First-principles data

According to r²SCAN, Hf5CN4 in I4/m has a cell length a of 7.181 Å, a c of 4.527 Å, a volumetric mass density of 13.66 g/cc and an average nearest-neighbour interatomic distance of 2.252 Å. At the GGA-PBEsol level, ScTaIn2As2 in No. 22 ((001) plane strained biaxially by +1.5%) shows a DOS near EF (about ±0.2 eV) of 0.484 states/eV per atom, an energy relative to the unstrained structure of 5.035 meV atom⁻¹ and a mean biaxial stress (tension positive) of 2.881 GPa.